Calculated properties

Within LAK, InAlO2 [P63/mmc] is found to have an E_form of -2.43 eV per atom.

Within r2SCAN, tetragonal Ti2MnFeRu4 [I4/mmm, No. 139] is found to have an E_form of -0.44 eV per atom.

Within MS-B86bl, tetragonal ordered Hf1.5Ti0.5Rh [P4mm, No. 99] is found to have an E_form of -0.63 eV per atom.

Within SCAN+rVV10, orthorhombic InAl2P2As [Imm2, No. 44] is found to have an E_form of -0.55 eV per atom.

Within optPBE-vdW, Pd6Ge2Si [P-62m] is found to have an E_form of -0.54 eV per atom.

Within LDA, cubic Ag3NbS4 [P-43m, No. 215] (remark: doubtful: it includes the strain energy of another functional's geometry) is found to have an E_form of -0.48 eV per atom.

Within PBEsol, cubic CaZrCl6 [Fm-3m, No. 225] is found to have an E_form of -2.04 eV per atom.

orthorhombic Rb2K2SeS [Pmn2_1, No. 31] was studied in PBEsol, where its E_form equals -1.07 eV per atom.

Within PBEsol, hexagonal RbNaS [P-6m2, No. 187] is found to have an E_form of -0.99 eV per atom.

orthorhombic Al2SSe2 [Imm2, No. 44] was studied in r2SCAN+D3(BJ), where its E_form equals -1.09 eV per atom.

Within LDA, tetragonal ordered La5Mg0.5Cd0.5 [I4/mmm, No. 139] (remark: doubtful: it includes the strain energy of another functional's geometry) is found to have an E_form of -0.05 eV per atom.

rhombohedral NaSc2BiO6 [R3, No. 146] was studied in r2SCAN, where its E_form equals -2.52 eV per atom.

Within PBEsol, orthorhombic Co3Ga2B2 [Cmmm, No. 65] is found to have an E_form of -0.27 eV per atom.

Within PBEsol, orthorhombic WC (tungsten carbide) [Cmcm, No. 63] is found to have an E_form of 0.32 eV per atom. When WC (P-6m2) is measured, the formation enthalpy is -38 kJ/mol (298 K).

Within HSE06, orthorhombic Pd5Li [Cmmm, No. 65] is found to have an E_form of -0.23 eV per atom.

trigonal Mg2HgZn3O6 [P3m1, No. 156] was studied in PBEsol, where its E_form equals -1.63 eV per atom.

hexagonal ordered Y2In0.5Al0.5 [P-6m2, No. 187] was studied in LDA, where its E_form equals -0.38 eV per atom.

Within MACE-MPA-0 (machine-learned potential), Mn5As [Cmmm] is found to have an E_form of -0.11 eV per atom.

Sr2Al3Sn [R-3m] was studied in LDA, where its E_form equals -0.45 eV per atom.

monoclinic MgCd4Se3S2 [C2, No. 5] was studied in PBEsol+D3(BJ) (remark: doubtful: it includes the strain energy of another functional's geometry), where its E_form equals -0.69 eV per atom.

Within PET-MAD-S 1.6 (machine-learned potential), monoclinic CaIn4Bi2 [C2/m, No. 12] is found to have an E_form of -0.21 eV per atom.

Within WC, Ba2Sr2Ti2Se7S [P1] (remark: doubtful: it includes the strain energy of another functional's geometry) is found to have an E_form of -1.68 eV per atom.

Within PBEsol, monoclinic BaMgYWO6 [Cm, No. 8] is found to have an E_form of -2.70 eV per atom.

Within PBEsol+D3, orthorhombic CdMg2OTe2 [C222, No. 21] (remark: doubtful: it includes the strain energy of another functional's geometry) is found to have an E_form of -0.92 eV per atom.

Within r2SCAN+SOC, rhombohedral YZrAs2 [R-3m, No. 166] is found to have an E_form of -1.57 eV per atom.

Within LDA, rhombohedral Rb3BiF6 [R3, No. 146] is found to have an E_form of -2.80 eV per atom.

rhombohedral YOsH6 [R-3m, No. 166] was studied in SCAN+rVV10, where its E_form equals -0.25 eV per atom.

monoclinic CdGe2O2Br2 [C2/m, No. 12] was studied in LDA, where its E_form equals -1.17 eV per atom.

hexagonal Sc2AsTe [P6_3/mmc, No. 194] was studied in PBEsol, where its E_form equals -1.41 eV per atom.

trigonal Ca2CoZnO2Se2 [P3m1, No. 156] was studied in PBEsol (remark: not the ground state), where its E_form equals -1.64 eV per atom.

LaAgMg5 [P4/mmm] was studied in r2SCAN+SOC, where its E_form equals -0.06 eV per atom.

NbSiC2 [P63mc] was studied in HSE06 (remark: doubtful: it includes the strain energy of another functional's geometry), where its E_form equals 0.11 eV per atom.